{"compound": "CsBeVTe₃", "space_group": "P2₁/m, no. 11", "method": "r²SCAN+rVV10", "electron mass (at 9° from [101]) [m_e]": 3.0, "electron mass (along b) [m_e]": 3.1, "electron mass (at 11° from [10−1]) [m_e]": 6.6}
{"compound": "K₃AgMgCl₆", "space_group": "R3̄m, no. 166", "method": "r²SCAN+rVV10", "electron mass (in the ab plane) [m_e]": 0.49, "electron mass (along c) [m_e]": 0.43}
{"compound": "NaNpSe₂", "space_group": "R3̄m, no. 166", "method": "r²SCAN+rVV10", "electron mass (in the ab plane) [m_e]": 0.34, "electron mass (along c) [m_e]": 0.64}
{"compound": "CsYSnTe₃", "space_group": "P2₁/m, no. 11", "method": "r²SCAN+rVV10", "electron mass (along b) [m_e]": 0.15, "electron mass (at 6° from a) [m_e]": 1.2, "electron mass (at 6° from the normal to the ab plane) [m_e]": 9.3}
{"compound": "RhSiTe", "space_group": "P2₁/c, no. 14", "method": "r2SCAN", "electron mass (at 9° from [10−1]) [m_e]": 0.39, "electron mass (at 9° from [101]) [m_e]": 0.56, "electron mass (along b) [m_e]": 0.59}
{"compound": "K₂ZnSiTe₄", "space_group": "I4̄2m, no. 121", "method": "r²SCAN+rVV10", "electron mass (in the ab plane) [m_e]": 0.35, "electron mass (along c) [m_e]": 0.33}
{"compound": "NaGaS2", "space_group": "I-42d", "method": "r2SCAN", "electron mass (in the ab plane) [m_e]": 0.32, "electron mass (along c) [m_e]": 0.33}
{"compound": "YCuW₂O₈", "space_group": "P1̄, no. 2", "method": "r2SCAN", "electron mass (at 37° from the normal to the ac plane) [m_e]": 1.1, "electron mass (at 20° from c) [m_e]": 1.5, "electron mass (at 7° from the normal to the bc plane) [m_e]": 6.3}
{"compound": "Bi₂MnBr₈", "space_group": "C2/m, no. 12", "method": "r²SCAN+U+rVV10", "electron mass (along b) [m_e]": 0.43, "electron mass (at 8° from a) [m_e]": 0.68, "electron mass (at 8° from the normal to the ab plane) [m_e]": 1.5}
{"compound": "SrB2O2(OH)4", "space_group": "C2/c", "method": "r2SCAN", "electron mass (at 15° from a) [m_e]": 0.53, "electron mass (along b) [m_e]": 0.56, "electron mass (at 15° from the normal to the ab plane) [m_e]": 0.59}
{"compound": "La₄CoO₈", "space_group": "C2/c, no. 15", "method": "r²SCAN+U", "electron mass (normal to the ab plane) [m_e]": 1.4, "electron mass (along a) [m_e]": 7.0, "electron mass (along b) [m_e]": 7.1}
{"compound": "CuMn2Ti3(PO4)6", "space_group": "P1", "method": "r²SCAN+U", "electron mass (at 10° from [011]) [m_e]": 12, "electron mass (at 22° from [110]) [m_e]": 31}
{"compound": "Na₂HPO₃·5H₂O", "space_group": "Pmn2₁, no. 31", "method": "r²SCAN+rVV10", "electron mass (along a) [m_e]": 0.71, "electron mass (along b) [m_e]": 0.72, "electron mass (along c) [m_e]": 1.1}
{"compound": "Na₃Ce₃PaS₈", "space_group": "R3̄m, no. 166", "method": "r²SCAN+rVV10", "electron mass (in the ab plane) [m_e]": 8.1, "electron mass (along c) [m_e]": 3.0}
{"compound": "CaSbAsO₆", "space_group": "P3̄1c, no. 163", "method": "r2SCAN", "electron mass (in the ab plane) [m_e]": 0.40, "electron mass (along c) [m_e]": 0.60}
{"compound": "CaSc2ZrO6", "space_group": "R3", "method": "r2SCAN", "electron mass (in the ab plane) [m_e]": 3.7, "electron mass (along c) [m_e]": 8.8}
{"compound": "lead metaarsenite", "space_group": "P2₁/c, no. 14", "method": "r2SCAN", "electron mass (along b) [m_e]": 0.65, "electron mass (at 17° from a) [m_e]": 0.85, "electron mass (at 17° from the normal to the ab plane) [m_e]": 2.1}
{"compound": "CeAg₂CuCl₈", "space_group": "P1̄, no. 2", "method": "r²SCAN+rVV10", "electron mass (at 20° from [01−1]) [m_e]": 20, "electron mass (at 10° from [011]) [m_e]": 44}
{"compound": "AgSb₂F₁₁", "space_group": "I4/mcm, no. 140", "method": "r2SCAN", "electron mass (in the ab plane) [m_e]": 0.59, "electron mass (along c) [m_e]": 0.61}
{"compound": "Fr₂VAs₂", "space_group": "Ibam, no. 72", "method": "r²SCAN+rVV10", "electron mass (along c) [m_e]": 0.077, "electron mass (along b) [m_e]": 2.1, "electron mass (along a) [m_e]": 7.2}
{"compound": "C₂₈H₃₂Cl₂MnN₈O₂", "space_group": "P1̄, no. 2", "method": "r²SCAN+rVV10", "electron mass (at 13° from a) [m_e]": 2.9, "electron mass (at 14° from the normal to the ac plane) [m_e]": 5.7, "electron mass (at 10° from the normal to the ab plane) [m_e]": 12}
{"compound": "ordered Cd₀.₅Zn₀.₅O", "space_group": "P2₁, no. 4", "method": "r2SCAN", "electron mass (at 3° from c) [m_e]": 0.11, "electron mass (along b) [m_e]": 0.12, "electron mass (at 3° from the normal to the bc plane) [m_e]": 0.15}
{"compound": "Al₂TeSeCl₂", "space_group": "Cm, no. 8", "method": "r²SCAN+rVV10", "electron mass (along b) [m_e]": 0.16, "electron mass (along c) [m_e]": 1.3, "electron mass (normal to the bc plane) [m_e]": 5.4}
{"compound": "KPm2AgS4", "space_group": "Cmcm", "method": "r²SCAN+rVV10", "electron mass (along a) [m_e]": 0.35, "electron mass (along b) [m_e]": 1.0, "electron mass (along c) [m_e]": 8.1}
{"compound": "CuMgCl₄", "space_group": "P2₁/c, no. 14", "method": "r²SCAN+rVV10", "electron mass (at 29° from the normal to the bc plane) [m_e]": 14, "electron mass (along b) [m_e]": 28}
{"compound": "CsRh₂F₇", "space_group": "C2/c, no. 15", "method": "r2SCAN", "electron mass (along b) [m_e]": 2.0, "electron mass (at 9° from c) [m_e]": 4.9, "electron mass (at 9° from the normal to the bc plane) [m_e]": 47}
{"compound": "C12H25NO13", "space_group": "P1", "method": "r²SCAN+rVV10", "electron mass (at 9° from b) [m_e]": 29}
{"compound": "Zn₂V₃O₈", "space_group": "P1̄, no. 2", "method": "r²SCAN+U", "electron mass (at 2° from b) [m_e]": 2.3, "electron mass (at 11° from the normal to the bc plane) [m_e]": 6.1}
{"compound": "KN₂SO₂F₅", "space_group": "P2₁/m, no. 11", "method": "r²SCAN+rVV10", "electron mass (at 2° from a) [m_e]": 2.6, "electron mass (along b) [m_e]": 3.9, "electron mass (at 2° from the normal to the ab plane) [m_e]": 12}
{"compound": "Na₂RaFeV₂O₈", "space_group": "C2/m, no. 12", "method": "r²SCAN+U", "electron mass (along b) [m_e]": 1.6, "electron mass (at 13° from the normal to the bc plane) [m_e]": 7.1, "electron mass (at 13° from c) [m_e]": 11}
{"compound": "NiWO(PO4)2", "space_group": "Pnma", "method": "r²SCAN+U", "electron mass (along b) [m_e]": 1.6, "electron mass (along a) [m_e]": 18, "electron mass (along c) [m_e]": 49}
{"compound": "Fe₂Ti₂O₇", "space_group": "C2/m, no. 12", "method": "r²SCAN+U", "electron mass (along b) [m_e]": 8.2, "electron mass (at 19° from the normal to the bc plane) [m_e]": 12, "electron mass (at 19° from c) [m_e]": 27}